DFT results

When the gas-phase dissociation Se(vinyl) → Se + C2H3 is calculated with ωB97M-V//ωB97X-D3(BJ) (remark: not checked against measurements), the BDE(0 K) is 3.20 eV.
We ran scalar-relativistic MP2 on a free pair of neutral carbon and hafnium atoms (lowest state found, referenced to the free atoms) (remark: not checked against measurements) and found that its interaction energy ΔE_int at 0.6 Å is 363.5 eV and its interaction energy ΔE_int at 0.7 Å is 207.8 eV.
When an O atom (bonded to 2 Ga and 1 Zn; 2.85 Å from the defect) at an O vacancy holding one H (charge +1; as H on metal; the missing O was bonded to 2 Ga and 1 Zn; nearest metals Ga at 1.8 Å, Zn at 2.1 Å, Ga at 2.3 Å, Zn at 2.9 Å and In at 3.2 Å) in amorphous InGaZnO_x (In/Ga/Zn molar ratio 2/1/2) is calculated with HSE06 on r2SCAN geometries (remark: such values missed their lab check; a learned potential made the glass), the ¹⁷O C_Q is 5.83 MHz.
When the gas-phase reaction Ir(acac)(CO)2 → Ir(acac)(CO) + CO (acac: acetylacetonate) is calculated with CCSD(T)//PBE0-D3(BJ) (remark: not checked against measurements), the enthalpy of reaction at 298 K is 284.5 kJ mol⁻¹.
When an In atom (with a share of the trapped electrons; neighbours O at 2.12, 2.33 and 2.40 Å; H at 2.43 Å; nearest metal In at 2.84 Å; 1.89 Å from the defect) at an O vacancy holding one H (charge -1; as H on metal; the missing O was bonded to 3 In and 1 Zn; nearest metals In at 1.9 Å, Zn at 2.3 Å, In at 2.3 Å, In at 2.5 Å and In at 3.7 Å) in amorphous InGaZnO_x (In/Ga/Zn molar ratio 5/1/3) is calculated with HSE06 ΔSCF on r2SCAN geometries (remark: not checked against measurements; a learned potential made the glass; it may ionize in a larger cell; metals trap two of the electrons, and in HSE06 such forms are almost never as stable as charge +1; without the cell's charged background, about 0.2 eV higher per unit of positive charge), the ΔE_B(In 3d) with respect to the pristine-film In average is -0.40 eV.
We ran CCSD(T)//ωB97X-D3(BJ) on the gas-phase dissociative ionization e⁻ + Li(dmae) → Li⁺ + dmae + 2 e⁻ (dmae: 2-dimethylaminoethoxo) (remark: not checked against measurements) and found that its 0 K thermochemical limit for the reaction is 9.77 eV.
When W substituting for Ru at the Σ3 (112)[1-10] symmetric tilt grain boundary in CsCl-type RuAl (1.15 solute atoms per nm²) is calculated with RPBE (remark: not checked against measurements), the E_seg (best site, relative to the matching site in bulk RuAl, negative if bound) is -0.66 eV.
When the scission by HF(aq) with CH3COOH(aq) of the Si–N bond in the Si(NH2)3-NH2 cluster model of SiN_x (1 M pre-complexed etchant, +3 explicit H2O, associative route) is calculated with PBE0-D3(BJ)/SMD//B3LYP-D4 (remark: this method missed its lab check), the Gibbs energy change from the isolated reactants to the fifth transition state (H transfer) at 25 °C is -53.8 kJ mol⁻¹, the free-energy difference at 25 °C (fifth intermediate, an adduct, minus separated reactants) is -109.7 kJ mol⁻¹, the ΔG(isolated reactants → TS6) at 25 °C with the Si-N bond breaking in TS6 is -70.6 kJ mol⁻¹ and the product-complex free energy at 25 °C, referenced to the free reactants is -124.2 kJ mol⁻¹.
We ran r2SCAN+rVV10 on initially clean rutile TiO2(110) with 3.5 adsorbed HCl molecules per nm² (cell area 1.15 nm²) (remark: a rebuilt layer, which a real surface needn't reach; from a provisional projection; sensitive to the slab's thickness) and found that its average ICOHP of the H-O bonds for added H coordinated to 1 O is -8.96 eV and its ⟨ICOBI⟩(H–O), added H, CN_O = 1 is 0.72.
When the (42-61) twin–matrix interface in WC-type WC is calculated with RPBE (remark: not checked against measurements; a lower structure may exist; may not be converged), the work of separation, W_sep is 3.47 J m-2.
We ran optB88-vdW//rev-vdW-DF2 on N2/NiSi2(111) (Si-terminated) (remark: the same calculation in rev-vdW-DF2 missed its lab check) and found that its adsorption energy (negative values indicate binding) is -0.13 eV and its formation energy ΔE_f with respect to gaseous NH3 and H2 is 1.42 eV.
We ran PBEsol ΔSCF on r2SCAN+rVV10 geometries on a C atom (bonded to 3 F and C) of intact adsorbed CF3COOH on uncovered (111) face of iridium (adsorption density 0.98 nm⁻²) (remark: its lab check passed, but had no case like this) and found that its C 1s core-level binding energy (CLBE, Fermi-level reference, aligned to one measured peak) is 290.79 eV.